Computed values

Crystal, Symmetry, Functional, Remark, Energy of formation [eV/atom]
BaZrP2, R-3m, r2SCAN+SOC, doubtful: it includes the strain energy of another functional's geometry, -1.36
LaAuGa2Al4 intermetallic, "P4/mmm, tetragonal", r2SCAN-L, doubtful: it includes the strain energy of another functional's geometry, -0.49
RuTlF6 (ruthenium thallium fluoride), "R-3m, rhombohedral", DFT-PBEsol, -, -1.83
SrAuAg intermetallic, "Pnma, orthorhombic", PET-OMat-S (machine-learned potential), -, -0.56
Fe7Pt6Pd intermetallic, "P4/mmm, tetragonal", DFT-r2SCAN, doubtful: it includes the strain energy of another functional's geometry, -0.30
MgZn4Cd3S2Se2Te4, P1, DFT-r2SCAN, -, -0.75
In4GaN5, Imm2, DFT-r2SCAN, -, -0.17
LaPd4Sn2 intermetallic, "P42/mnm, tetragonal", DFT-HSE06, doubtful: it includes the strain energy of another functional's geometry, -0.82
Ir3ZnGa2 intermetallic, "P4/mmm, tetragonal", PET-MAD-S 1.6 (machine-learned potential), -, -0.41
La4PdZn intermetallic, "P4/mcc, tetragonal", DFT-r2SCAN, doubtful: it includes the strain energy of another functional's geometry, -0.33
Ca2MgRh2 intermetallic, "P4/mbm, tetragonal", r2SCAN+rVV10, doubtful: it includes the strain energy of another functional's geometry, -0.35
TaMo2 intermetallic, "P4/mmm, tetragonal", WC, doubtful: it includes the strain energy of another functional's geometry, -0.15